Compound, Symmetry, Functional, Density of states within about 0.4 eV of the Fermi level [states/eV per atom]
monoclinic Sc₃IrGa₃, C2/m, r²SCAN+SOC, 0.611